First-principles data

Formula & Symmetry & Case & Theory & Result \\
\hline
Ag2PbMnBr8 & P2/m & - & r²SCAN+U+rVV10 & principal EFG component Vzz at the Ag site -3.77 ×10²¹ V/m²; EFG asymmetry (Ag) 0.47; principal EFG component Vzz at the Pb site 13.4 ×10²¹ V/m²; EFG asymmetry (Pb) 0.57; principal EFG component Vzz at the Mn site 1.63 ×10²¹ V/m²; EFG asymmetry (Mn) 0.64 \\
B2 H2 In2 O18 P4 Rb2 & No. 2 & - & r2SCAN meta-GGA & rigidity modulus 32.2 GPa; Young's modulus (Y) 82.5 GPa; Poisson ratio (ν) 0.28; calculated density 3.72 g cm⁻³; incompressibility K 60.1 GPa; universal elastic anisotropy index 1.0 \\
Ca2 Ga1 Mg3 Pt2 & No. 8 & - & r2SCAN meta-GGA & rigidity modulus 26.8 GPa; Young's modulus (Y) 69.2 GPa; Poisson ratio (ν) 0.29; calculated density 5.86 g cm⁻³; incompressibility K 54.0 GPa; universal elastic anisotropy index 0.65 \\
C1 Co1 O3 & No. 62 & - & r²SCAN+U & total magnetic moment per atom 0.00 μB/atom \\
Hf1 S3 Sn1 & No. 62 & 119Sn Mössbauer effect & r²SCAN+rVV10 & tin isomer shift referenced to SnO2 or CaSnO3 3.41 mm/s; ΔEQ(Sn) 1.11 mm/s; principal EFG component Vzz at the Sn site -12.5 ×10²¹ V/m²; EFG asymmetry (Sn) 0.65 \\
Ba2 Cu3 O2 Se2 & No. 139 & - & r2SCAN meta-GGA & total magnetic moment per atom 0.00 μB/atom \\
As1 Ce1 & No. 225 & - & r²SCAN+rVV10 & rigidity modulus 47.4 GPa; Young's modulus (Y) 114 GPa; Poisson ratio (ν) 0.20; calculated density 6.44 g cm⁻³; incompressibility K 63.5 GPa; universal elastic anisotropy index 0.94 \\
Co1 S3 Tl1 V1 & No. 11 & - & r2SCAN meta-GGA & E_form -0.78 eV atom⁻¹ \\